a-HfO2 with an OH site density of 6.7 sites/nm², reaction O-H* + ZrCp(NMe2)3 → O-Zr(C5H5)(NMe2)2* + HNMe2 (ZrCp(NMe2)3 = (cyclopentadienyl)tris(dimethylamido)zirconium) at a full inhibitor layer of (dimethylamino)trimethylsilane (bound by SiMe3(NMe2) + H* → SiC3H9* + C2H7N; 2.5 per nm²), less one molecule per cell,, 1.19 nm² cell, gas at 10 Pa; transition-state theory on rev-vdW-DF2//r²SCAN+rVV10 (remark: not checked against measurements; a higher saddle may lie on the way; an unconfirmed saddle; one patch of a glass that a learned potential made; the separated products may be too high; with estimated vibrations); log10 of the net turnover frequency in s⁻¹ at 150 °C, neglecting competing reactions: -4.8; log10 of the net turnover frequency in s⁻¹ at 250 °C, neglecting competing reactions: -5.0; log10 of the net turnover frequency in s⁻¹ at 350 °C, neglecting competing reactions: -5.2